Calculated properties

* amorphous SiCN:H with a hydrogen content of 21 at.% (simulation cell Si<sub>46</sub>N<sub>32</sub>C<sub>26</sub>H<sub>28</sub>), one H2O molecule, bottleneck of one simulation box, ring composition Si4C3N1, nearest atom of the unperturbed glass 1.4 Å from the center, minimum guest–host separation r(H···C) = 1.51 Å: r²SCAN+rVV10 (remark: the glass is a bond-switching model; for the intact gas, which may also react with the glass; a lower path may be missing) length of the activated jump 3.3 Å, largest net host-atom displacement for the hop across the barrier 3.0 Å, energy barrier for that single jump from its higher-energy side at coarser settings 3.31 eV, migration energy E<sub>m</sub> for that individual jump from its deeper side, computed with coarser settings 4.10 eV
* organosilicate glass (SiCOH) with 25% of its bridges as Si-CH<sub>2</sub>-Si (Si<sub>32</sub>C<sub>16</sub>O<sub>48</sub>H<sub>32</sub> model), one H2O molecule, bottleneck of a single cell, ring of 9 Si + 3 C + 6 O, center 0.74 Å from nearest unperturbed host atom, min. contact H–H 1.85 Å: r²SCAN+rVV10 (remark: the glass is a bond-switching model) length of the activated jump 6.2 Å, largest net host-atom displacement for the hop across the barrier 0.3 Å, energy barrier for that single jump from its higher-energy side at coarser settings 0.80 eV, migration energy E<sub>m</sub> for that individual jump from its deeper side, computed with coarser settings 0.88 eV
* a-C:H (36 at.% H, C<sub>96</sub>H<sub>54</sub>), one CH4 molecule, bottleneck of one simulation box, all-C ring of size 28, nearest atom of the unperturbed glass 1.35 Å from the center, minimum guest–host separation r(H···H) = 1.75 Å: r²SCAN+rVV10 (remark: the glass is a bond-switching model) length of the activated jump 6.7 Å, largest net host-atom displacement for the hop across the barrier 0.9 Å, energy barrier for that single jump from its higher-energy side at coarser settings 1.19 eV, migration energy E<sub>m</sub> for that individual jump from its deeper side, computed with coarser settings 1.83 eV
* fluorosilicate glass (SiOF) with 7 atomic percent fluorine (model composition Si<sub>36</sub>F<sub>8</sub>O<sub>68</sub>), one Ar atom, at the bottleneck of one cell, in a ring of 8 Si and 8 O atoms, centered 1.76 Å from the nearest atom of the unperturbed glass, shortest contact Ar–F 2.62 Å: r²SCAN+rVV10 (remark: the glass is a bond-switching model) length of the activated jump 3.9 Å, largest net host-atom displacement for the hop across the barrier 1.0 Å, energy barrier for that single jump from its higher-energy side at coarser settings 0.07 eV, migration energy E<sub>m</sub> for that individual jump from its deeper side, computed with coarser settings 1.12 eV
* BPSG dielectric containing three boron and two phosphorus atoms per 14 silicon atoms (represented by Si<sub>28</sub>B<sub>6</sub>P<sub>4</sub>O<sub>75</sub>), one Cl2 molecule, at one cell's bottleneck, in a ring of 5 Si, 1 B, 1 P and 7 O atoms, centred 2.19 Å from the nearest atom of the undisturbed glass, closest contact Cl to B 2.56 Å: r²SCAN+rVV10 (remark: the glass is a bond-switching model) length of the activated jump 6.8 Å, largest net host-atom displacement for the hop across the barrier 0.4 Å, energy barrier for that single jump from its higher-energy side at coarser settings 1.57 eV, migration energy E<sub>m</sub> for that individual jump from its deeper side, computed with coarser settings 1.61 eV
* Ta<sub>2</sub>O<sub>5</sub> in non-crystalline form, one H2 molecule, diffusion bottleneck of a single cell, in an Ta5O5 ring, centered 1.69 Å from the closest atom of the guest-free glass, closest contact d(H–O) = 1.92 Å: r²SCAN+rVV10 (remark: a learned potential made the glass) length of the activated jump 6.4 Å, largest net host-atom displacement for the hop across the barrier 0.5 Å, energy barrier for that single jump from its higher-energy side at coarser settings 1.06 eV, migration energy E<sub>m</sub> for that individual jump from its deeper side, computed with coarser settings 1.39 eV
* Al<sub>3</sub>O<sub>3</sub>N in non-crystalline form, one H2 molecule, single-cell bottleneck in a ring containing 5 aluminum, 1 nitrogen and 4 oxygen atoms, center-to-nearest-atom distance 1.87 Å in the pristine glass, closest approach 2.02 Å between H and O: r²SCAN+rVV10 (remark: a learned potential made the glass; bonds of the glass change; for the intact gas, which may also react with the glass) length of the activated jump 3.2 Å, largest net host-atom displacement for the hop across the barrier 0.3 Å, energy barrier for that single jump from its higher-energy side at coarser settings 0.28 eV, migration energy E<sub>m</sub> for that individual jump from its deeper side, computed with coarser settings 0.55 eV
* phosphosilicate glass with one P to eight Si (modelled as Si32P4O74), one Ne atom, at one cell's bottleneck, in a ring of 9 Si, 1 P and 10 O atoms, centred 2.21 Å from the nearest atom of the undisturbed glass, closest contact Ne to O 2.49 Å: r²SCAN+rVV10 (remark: the glass is a bond-switching model) length of the activated jump 5.7 Å, largest net host-atom displacement for the hop across the barrier 0.1 Å, energy barrier for that single jump from its higher-energy side at coarser settings 0.41 eV, migration energy E<sub>m</sub> for that individual jump from its deeper side, computed with coarser settings 0.41 eV
* normal-density amorphous SiO<sub>2</sub> generated by bond switching, one CH4 molecule, diffusion bottleneck of a single cell, in an Si8O8 ring, centered 2.13 Å from the closest atom of the guest-free glass, closest contact d(H–O) = 2.18 Å: r²SCAN+rVV10 (remark: the glass is a bond-switching model) length of the activated jump 6.3 Å, largest net host-atom displacement for the hop across the barrier 0.1 Å, energy barrier for that single jump from its higher-energy side at coarser settings 1.62 eV, migration energy E<sub>m</sub> for that individual jump from its deeper side, computed with coarser settings 1.62 eV
* amorphous SiCN:H with a hydrogen content of 39 at.% (simulation cell Si<sub>36</sub>N<sub>22</sub>C<sub>28</sub>H<sub>54</sub>), one H2O molecule, at the bottleneck of one simulation cell, centered 2.03 Å from the nearest atom of the unperturbed glass, shortest guest–host contact H···H 1.46 Å: r²SCAN+rVV10 (remark: the glass is a bond-switching model; for the intact gas, which may also react with the glass) length of the activated jump 2.2 Å, largest net host-atom displacement for the hop across the barrier 0.3 Å, energy barrier for that single jump from its higher-energy side at coarser settings 0.00 eV, migration energy E<sub>m</sub> for that individual jump from its deeper side, computed with coarser settings 0.13 eV
* amorphous Si4O5N2, one Kr atom, at one cell's bottleneck, in a ring of 7 Si, 3 N and 4 O atoms, centred 2.1 Å from the nearest atom of the undisturbed glass, closest contact Kr to O 2.56 Å: r²SCAN+rVV10 (remark: a learned potential made the glass) length of the activated jump 7.7 Å, largest net host-atom displacement for the hop across the barrier 0.2 Å, energy barrier for that single jump from its higher-energy side at coarser settings 2.60 eV, migration energy E<sub>m</sub> for that individual jump from its deeper side, computed with coarser settings 3.21 eV
* amorphous SiO2 with one OH group to six Si (modelled as Si36O75H6), one N2 molecule, at one cell's bottleneck, in a ring of 7 Si and 7 O atoms, centred 2.01 Å from the nearest atom of the undisturbed glass, closest contact N to O 2.50 Å: r²SCAN+rVV10 (remark: the glass is a bond-switching model) length of the activated jump 4.9 Å, largest net host-atom displacement for the hop across the barrier 0.5 Å, energy barrier for that single jump from its higher-energy side at coarser settings 0.37 eV, migration energy E<sub>m</sub> for that individual jump from its deeper side, computed with coarser settings 1.25 eV
* porous carbon-doped oxide (SiCOH) with a methyl-to-silicon ratio of 2:3 (Si<sub>27</sub>C<sub>18</sub>O<sub>45</sub>H<sub>54</sub> supercell), one He atom, at the limiting aperture of a single model cell, centered 2.62 Å from the closest atom of the undeformed glass, with a nearest contact of 2.72 Å from diffusant He to network H: r²SCAN+rVV10 (remark: the glass is a bond-switching model) length of the activated jump 2.8 Å, largest net host-atom displacement for the hop across the barrier 0.1 Å, energy barrier for that single jump from its higher-energy side at coarser settings 0.01 eV, migration energy E<sub>m</sub> for that individual jump from its deeper side, computed with coarser settings 0.01 eV
* non-crystalline SiOCN with 11 atom % H (represented by Si<sub>40</sub>O<sub>40</sub>N<sub>18</sub>C<sub>10</sub>H<sub>14</sub>), one triplet O2 molecule, bottleneck of one simulation box, ring composition Si10C4O6, nearest atom of the unperturbed glass 1.34 Å from the center, minimum guest–host separation r(O···H) = 2.14 Å: r²SCAN+rVV10 (remark: the glass is a bond-switching model; the search can miss sites where the gas takes an electron or reacts; the barrier is only a lower bound for its path) length of the activated jump 2.6 Å, largest net host-atom displacement for the hop across the barrier 1.1 Å, energy barrier for that single jump from its higher-energy side at coarser settings 0.00 eV, migration energy E<sub>m</sub> for that individual jump from its deeper side, computed with coarser settings 0.60 eV
* amorphous SiC:H with a hydrogen content of 42 at.% (simulation cell Si<sub>40</sub>C<sub>44</sub>H<sub>60</sub>), one CO2 molecule, diffusion bottleneck in a single cell, Si9C9 ring, centred 1.19 Å from the closest atom of the pristine glass, closest contact C···H at 1.90 Å: r²SCAN+rVV10 (remark: the glass is a bond-switching model; for the intact gas, which may also react with the glass) length of the activated jump 7.0 Å, largest net host-atom displacement for the hop across the barrier 0.4 Å, energy barrier for that single jump from its higher-energy side at coarser settings 1.94 eV, migration energy E<sub>m</sub> for that individual jump from its deeper side, computed with coarser settings 1.97 eV
* HfO<sub>2</sub> in non-crystalline form, one Ne atom, diffusion bottleneck of a single cell, in an Hf5O5 ring, centered 0.82 Å from the closest atom of the guest-free glass, closest contact d(Ne–O) = 2.18 Å: r²SCAN+rVV10 (remark: a learned potential made the glass; bonds of the glass change) length of the activated jump 3.5 Å, largest net host-atom displacement for the hop across the barrier 0.6 Å, energy barrier for that single jump from its higher-energy side at coarser settings 0.67 eV, migration energy E<sub>m</sub> for that individual jump from its deeper side, computed with coarser settings 0.78 eV
* amorphous Si2N2O, one N2 molecule, at one cell's bottleneck, in a ring of 6 Si, 5 N and 1 O atoms, centred 1.83 Å from the nearest atom of the undisturbed glass, closest contact N to N 2.33 Å: r²SCAN+rVV10 (remark: a learned potential made the glass; for the intact gas, which may also react with the glass) length of the activated jump 5.2 Å, largest net host-atom displacement for the hop across the barrier 0.6 Å, energy barrier for that single jump from its higher-energy side at coarser settings 0.52 eV, migration energy E<sub>m</sub> for that individual jump from its deeper side, computed with coarser settings 3.13 eV
* OSG (SiCOH) with one methyl group per three Si atoms (modeled as Si<sub>30</sub>C<sub>10</sub>O<sub>55</sub>H<sub>30</sub>), one Cl2 molecule, at the limiting aperture of a single model cell, centered 1.67 Å from the closest atom of the undeformed glass, with a nearest contact of 2.56 Å from diffusant Cl to network H: r²SCAN+rVV10 (remark: the glass is a bond-switching model; the top is approximate, as no saddle converged) length of the activated jump 2.9 Å, largest net host-atom displacement for the hop across the barrier 1.8 Å, energy barrier for that single jump from its higher-energy side at coarser settings 0.10 eV, migration energy E<sub>m</sub> for that individual jump from its deeper side, computed with coarser settings 0.20 eV
* amorphous SiBCN with 8% H (modelled as Si28B24N54C8H10), one He atom, at one cell's bottleneck, in a ring of 4 Si, 3 B and 7 N atoms, centred 2.01 Å from the nearest atom of the undisturbed glass, closest contact He to N 2.16 Å: r²SCAN+rVV10 (remark: the glass is a bond-switching model) length of the activated jump 3.6 Å, largest net host-atom displacement for the hop across the barrier 0.3 Å, energy barrier for that single jump from its higher-energy side at coarser settings 0.16 eV, migration energy E<sub>m</sub> for that individual jump from its deeper side, computed with coarser settings 0.73 eV
* amorphous SiOₓ with x = 1.75 (modelled as Si40O70), one H2 molecule, at one cell's bottleneck, in a ring of 7 Si and 5 O atoms, centred 1.91 Å from the nearest atom of the undisturbed glass, closest contact H to O 2.19 Å: r²SCAN+rVV10 (remark: the glass is a bond-switching model) length of the activated jump 8.2 Å, largest net host-atom displacement for the hop across the barrier 0.0 Å, energy barrier for that single jump from its higher-energy side at coarser settings 0.64 eV, migration energy E<sub>m</sub> for that individual jump from its deeper side, computed with coarser settings 0.65 eV
* organosilica glass (SiCOH) with equimolar CH3 and Si (model composition Si<sub>22</sub>C<sub>22</sub>O<sub>33</sub>H<sub>66</sub>), one Ar atom, at the limiting aperture of a single model cell, centered 2.17 Å from the closest atom of the undeformed glass, with a nearest contact of 2.64 Å from diffusant Ar to network H: r²SCAN+rVV10 (remark: the glass is a bond-switching model) length of the activated jump 4.7 Å, largest net host-atom displacement for the hop across the barrier 2.2 Å, energy barrier for that single jump from its higher-energy side at coarser settings 0.20 eV, migration energy E<sub>m</sub> for that individual jump from its deeper side, computed with coarser settings 0.48 eV
* threefold-coordinated (sp²) amorphous BN, one He atom, diffusion bottleneck of a single cell, in an B7N7 ring, centered 1.7 Å from the closest atom of the guest-free glass, closest contact d(He–N) = 2.19 Å: r²SCAN+rVV10 (remark: the glass is a bond-switching model) length of the activated jump 5.1 Å, largest net host-atom displacement for the hop across the barrier 0.1 Å, energy barrier for that single jump from its higher-energy side at coarser settings 0.54 eV, migration energy E<sub>m</sub> for that individual jump from its deeper side, computed with coarser settings 1.06 eV
* Ga<sub>2</sub>O<sub>3</sub> in non-crystalline form, one He atom, diffusion bottleneck of a single cell, in an Ga4O4 ring, centered 1.83 Å from the closest atom of the guest-free glass, closest contact d(He–O) = 2.00 Å: r²SCAN+rVV10 (remark: a learned potential made the glass) length of the activated jump 4.1 Å, largest net host-atom displacement for the hop across the barrier 0.2 Å, energy barrier for that single jump from its higher-energy side at coarser settings 0.92 eV, migration energy E<sub>m</sub> for that individual jump from its deeper side, computed with coarser settings 0.97 eV
* Al<sub>2</sub>SiO<sub>5</sub> in non-crystalline form, one He atom, single-cell bottleneck in a ring containing 4 aluminum, 2 silicon and 6 oxygen atoms, center-to-nearest-atom distance 1.73 Å in the pristine glass, closest approach 2.11 Å between He and O: r²SCAN+rVV10 (remark: a learned potential made the glass) length of the activated jump 5.8 Å, largest net host-atom displacement for the hop across the barrier 0.3 Å, energy barrier for that single jump from its higher-energy side at coarser settings 0.18 eV, migration energy E<sub>m</sub> for that individual jump from its deeper side, computed with coarser settings 0.71 eV